First-principles data

When YCo2B2 in I4/mmm is calculated with DFT (r2SCAN) (remark: not checked against measurements), the Sharvin conductance per unit area through the (001) plane is 0.665 ×10¹⁵ S/m², the Sharvin conductance per unit area through the (100) plane is 0.428 ×10¹⁵ S/m², the Sharvin conductance per unit area through the (110) plane is 0.477 ×10¹⁵ S/m², the Sharvin conductance per unit area through the (101) plane is 0.478 ×10¹⁵ S/m², the Sharvin conductance per unit area through the (111) plane is 0.484 ×10¹⁵ S/m² and the mean ballistic G/A, averaged over all planes is 0.523 ×10¹⁵ S/m². We ran hybrid DFT (HSE06) on Ga5 Zr3 in Cmcm, #63 (structure optimized with r2SCAN, axes chosen so that c > a > b) and found that its Sharvin conductance per unit area through the (111) plane is 0.316 ×10¹⁵ S/m². When Ni2 P4 Sr1 in Fddd, #70 (crystal structure from r²SCAN, cell edges a, b, c in order of increasing length) is calculated with DFT (r2SCAN), the Sharvin conductance per unit area through the (111) plane is 0.304 ×10¹⁵ S/m². When LuRhGe in Pnma (r2SCAN structure, axes b < a < c) is calculated with DFT (r2SCAN), the Sharvin conductance per unit area through the (001) plane is 0.265 ×10¹⁵ S/m², the Sharvin conductance per unit area through the (100) plane is 0.255 ×10¹⁵ S/m², the Sharvin conductance per unit area through the (010) plane is 0.368 ×10¹⁵ S/m², the Sharvin conductance per unit area through the (110) plane is 0.341 ×10¹⁵ S/m², the Sharvin conductance per unit area through the (101) plane is 0.282 ×10¹⁵ S/m² and the Sharvin conductance per unit area through the (011) plane is 0.364 ×10¹⁵ S/m². When Hf1 Sb1 in Cmcm, #63 (crystal structure from r²SCAN, cell edges a, b, c in order of increasing length) is calculated with hybrid DFT (HSE06), the Sharvin conductance per unit area through the (111) plane is 0.272 ×10¹⁵ S/m². We ran hybrid DFT (HSE06) on Hf2Ni3Si4 in Cmce (r2SCAN structure, axes a < c < b) and found that its Sharvin conductance per unit area through the (001) plane is 0.405 ×10¹⁵ S/m², its Sharvin conductance per unit area through the (100) plane is 0.452 ×10¹⁵ S/m², its Sharvin conductance per unit area through the (010) plane is 0.237 ×10¹⁵ S/m², its Sharvin conductance per unit area through the (110) plane is 0.441 ×10¹⁵ S/m², its Sharvin conductance per unit area through the (101) plane is 0.438 ×10¹⁵ S/m² and its Sharvin conductance per unit area through the (011) plane is 0.381 ×10¹⁵ S/m². We ran r²SCAN + SOC on Hf5Pd9P7 in Amm2 (r2SCAN structure, axes a < c < b) and found that its Sharvin conductance per unit area through the (111) plane is 0.149 ×10¹⁵ S/m². We ran LAK on Rh1 Si1 Y1 in Pnma, #62 (structure optimized with r2SCAN, axes chosen so that c > a > b) and found that its Sharvin conductance per unit area through the (001) plane is 0.265 ×10¹⁵ S/m², its Sharvin conductance per unit area through the (100) plane is 0.281 ×10¹⁵ S/m², its Sharvin conductance per unit area through the (010) plane is 0.404 ×10¹⁵ S/m², its Sharvin conductance per unit area through the (110) plane is 0.382 ×10¹⁵ S/m², its Sharvin conductance per unit area through the (101) plane is 0.292 ×10¹⁵ S/m² and its Sharvin conductance per unit area through the (011) plane is 0.396 ×10¹⁵ S/m². We ran DFT-PBEsol on AuCu3-type YIn3 in Pm-3m (r2SCAN structure) and found that its Sharvin conductance per unit area through the (001) plane is 0.667 ×10¹⁵ S/m², its Sharvin conductance per unit area through the (110) plane is 0.666 ×10¹⁵ S/m² and its Sharvin conductance per unit area through the (111) plane is 0.656 ×10¹⁵ S/m². When Br3 Ga1 La3 in Pm-3m, #221 (relaxed using the r2SCAN functional) is calculated with DFT (r2SCAN) (remark: without dispersion, so weakly bound layers or chains may lie too far apart), the Sharvin conductance per unit area through the (001) plane is 0.160 ×10¹⁵ S/m², the Sharvin conductance per unit area through the (110) plane is 0.158 ×10¹⁵ S/m² and the Sharvin conductance per unit area through the (111) plane is 0.158 ×10¹⁵ S/m². When D022 tantalum trialuminide (Strukturbericht D0_22) is calculated with hybrid DFT (HSE06) (remark: not checked against measurements), the Sharvin conductance per unit area through the (001) plane is 0.0970 ×10¹⁵ S/m², the Sharvin conductance per unit area through the (100) plane is 0.102 ×10¹⁵ S/m², the Sharvin conductance per unit area through the (110) plane is 0.0998 ×10¹⁵ S/m², the Sharvin conductance per unit area through the (101) plane is 0.105 ×10¹⁵ S/m², the Sharvin conductance per unit area through the (111) plane is 0.102 ×10¹⁵ S/m² and the mean ballistic G/A, averaged over all planes is 0.105 ×10¹⁵ S/m². When V3CAs in Cmcm (r2SCAN structure, axes a < c < b) is calculated with DFT (r2SCAN), the Sharvin conductance per unit area through the (001) plane is 0.612 ×10¹⁵ S/m², the Sharvin conductance per unit area through the (100) plane is 0.631 ×10¹⁵ S/m², the Sharvin conductance per unit area through the (010) plane is 0.463 ×10¹⁵ S/m², the Sharvin conductance per unit area through the (110) plane is 0.619 ×10¹⁵ S/m², the Sharvin conductance per unit area through the (101) plane is 0.659 ×10¹⁵ S/m² and the Sharvin conductance per unit area through the (011) plane is 0.600 ×10¹⁵ S/m². We ran r²SCAN + SOC on D022 Al3Nb in I4/mmm (r2SCAN structure) and found that its Sharvin conductance per unit area through the (001) plane is 0.0919 ×10¹⁵ S/m², its Sharvin conductance per unit area through the (100) plane is 0.0845 ×10¹⁵ S/m², its Sharvin conductance per unit area through the (110) plane is 0.0824 ×10¹⁵ S/m², its Sharvin conductance per unit area through the (101) plane is 0.0902 ×10¹⁵ S/m² and its Sharvin conductance per unit area through the (111) plane is 0.0868 ×10¹⁵ S/m². When shandite-type Ni3Sn2S2 (relaxed using the r2SCAN functional) is calculated with DFT (r2SCAN), the Sharvin conductance per unit area through the (0001) plane is 0.302 ×10¹⁵ S/m², the Sharvin conductance per unit area through the (10-10) plane is 0.433 ×10¹⁵ S/m², the Sharvin conductance per unit area through the (11-20) plane is 0.429 ×10¹⁵ S/m² and the Sharvin conductance per unit area through the (10-11) plane is 0.417 ×10¹⁵ S/m². When Al2 Pd5 Y1 in I4/mmm, #139 (relaxed using the r2SCAN functional) is calculated with hybrid DFT (HSE06), the Sharvin conductance per unit area through the (001) plane is 0.227 ×10¹⁵ S/m², the Sharvin conductance per unit area through the (100) plane is 0.376 ×10¹⁵ S/m², the Sharvin conductance per unit area through the (110) plane is 0.426 ×10¹⁵ S/m², the Sharvin conductance per unit area through the (101) plane is 0.375 ×10¹⁵ S/m² and the Sharvin conductance per unit area through the (111) plane is 0.419 ×10¹⁵ S/m². We ran RPBE on Pt2Mo-type VNi2 (remark: not checked against measurements) and found that its Sharvin conductance per unit area through the (111) plane is 1.28 ×10¹⁵ S/m² and its mean ballistic G/A, averaged over all planes is 1.07 ×10¹⁵ S/m². We ran TASK on L12 ScGa3 in Pm-3m (remark: not checked against measurements) and found that its Sharvin conductance per unit area through the (001) plane is 0.801 ×10¹⁵ S/m², its Sharvin conductance per unit area through the (110) plane is 0.795 ×10¹⁵ S/m², its Sharvin conductance per unit area through the (111) plane is 0.777 ×10¹⁵ S/m² and its mean ballistic G/A, averaged over all planes is 0.795 ×10¹⁵ S/m². We ran DFT-PBEsol on Ga in Cmcm (remark: not checked against measurements; the lattice has imaginary phonons at 295 K in one or more functionals) and found that its Sharvin conductance per unit area through the (111) plane is 1.13 ×10¹⁵ S/m² and its mean ballistic G/A, averaged over all planes is 1.10 ×10¹⁵ S/m². We ran DFT-PBEsol on Au2 Sr1 in Imma, #74 (crystal structure from r²SCAN, cell edges a, b, c in order of increasing length) and found that its Sharvin conductance per unit area through the (111) plane is 0.418 ×10¹⁵ S/m². When La1 Sn1 in Cmcm, #63 (r²SCAN meta-GGA geometry, axes labelled b, a, c from longest to shortest) is calculated with r²SCAN + SOC, the Sharvin conductance per unit area through the (001) plane is 0.518 ×10¹⁵ S/m², the Sharvin conductance per unit area through the (100) plane is 0.150 ×10¹⁵ S/m², the Sharvin conductance per unit area through the (010) plane is 0.244 ×10¹⁵ S/m², the Sharvin conductance per unit area through the (110) plane is 0.164 ×10¹⁵ S/m², the Sharvin conductance per unit area through the (101) plane is 0.389 ×10¹⁵ S/m² and the Sharvin conductance per unit area through the (011) plane is 0.489 ×10¹⁵ S/m². When Bi5 K6 Zn1 in Pmmn, #59 (at the r2SCAN equilibrium geometry, lattice constants ordered a < c < b) is calculated with LAK (remark: without dispersion, so weakly bound layers or chains may lie too far apart; its Fermi surface is small, so slight doping could change this greatly), the Sharvin conductance per unit area through the (001) plane is 0.00462 ×10¹⁵ S/m², the Sharvin conductance per unit area through the (100) plane is 0.0930 ×10¹⁵ S/m², the Sharvin conductance per unit area through the (010) plane is 0.00702 ×10¹⁵ S/m², the Sharvin conductance per unit area through the (110) plane is 0.0875 ×10¹⁵ S/m², the Sharvin conductance per unit area through the (101) plane is 0.0839 ×10¹⁵ S/m² and the Sharvin conductance per unit area through the (011) plane is 0.00617 ×10¹⁵ S/m². We ran hybrid DFT (HSE06) on Hf1 Os1 Si1 in P-62m, #189 (relaxed using the r2SCAN functional) and found that its Sharvin conductance per unit area through the (0001) plane is 0.786 ×10¹⁵ S/m², its Sharvin conductance per unit area through the (10-10) plane is 0.234 ×10¹⁵ S/m², its Sharvin conductance per unit area through the (11-20) plane is 0.233 ×10¹⁵ S/m² and its Sharvin conductance per unit area through the (10-11) plane is 0.686 ×10¹⁵ S/m². We ran hybrid DFT (HSE06) on CaAuBi in P63mc (r2SCAN structure) (remark: without dispersion, so weakly bound layers or chains may lie too far apart; its Fermi surface is small, so slight doping could change this greatly) and found that its Sharvin conductance per unit area through the (0001) plane is 0.0230 ×10¹⁵ S/m², its Sharvin conductance per unit area through the (10-10) plane is 0.0382 ×10¹⁵ S/m², its Sharvin conductance per unit area through the (11-20) plane is 0.0381 ×10¹⁵ S/m² and its Sharvin conductance per unit area through the (10-11) plane is 0.0353 ×10¹⁵ S/m². We ran DFT-PBEsol on thallium monotelluride (TlTe) in I4/mcm, #140 (relaxed using the r2SCAN functional) (remark: without dispersion, so weakly bound layers or chains may lie too far apart) and found that its Sharvin conductance per unit area through the (001) plane is 0.218 ×10¹⁵ S/m², its Sharvin conductance per unit area through the (100) plane is 0.0836 ×10¹⁵ S/m², its Sharvin conductance per unit area through the (110) plane is 0.0832 ×10¹⁵ S/m², its Sharvin conductance per unit area through the (101) plane is 0.203 ×10¹⁵ S/m² and its Sharvin conductance per unit area through the (111) plane is 0.191 ×10¹⁵ S/m².